With r2SCAN, we obtain for tetragonal As2CaF2Fe2Sr (space group P4mm) an energy above hull of 4 meV/atom, a cohesive energy of 4.60 eV/atom and a density of 5.10 g/cm³.